Calculated properties

HSE06 hybrid DFT predicts that an In vacancy near the interface of Al2O3 on cation-terminated In0.5Ga0.5As(001) (9.3 Å into the In0.5Ga0.5As from interface 2, the lower cation-terminated (001) face of In0.5Ga0.5As against Al2O3, at a site bonded to 4 As) (remark: one site in one model; one charge is only metastable; this method missed its lab check) has a vertical charge transition level above the In<sub>0.5</sub>Ga<sub>0.5</sub>As VBM (charge -2 → -3) of 0.93 eV, a reorganisation energy released in charge state -3 after vertical charge transition from -2 of 0.29 eV, a vertical charge transition level above the In<sub>0.5</sub>Ga<sub>0.5</sub>As VBM (charge -3 → -2) of 0.46 eV, a reorganisation energy released in charge state -2 after vertical charge transition from -3 of 0.18 eV and a configuration coordinate displacement ΔQ for the -2/-3 transition of 4.1 amu^½ Å.